Simulation summary

Within ωB97X-D3(BJ), the reactant complex of the gas-phase ligand exchange Sb(N(CH3)2)3 + AlCl3 → Sb(N(CH3)2)2Cl + Al(N(CH3)2)Cl2 (singlet state) is found to have an entropy at 298 K and 1 bar relative to the separated reactants of -192.2 J/(mol K) and a total Hirshfeld charge on the first reactant's atoms of 0.32 e.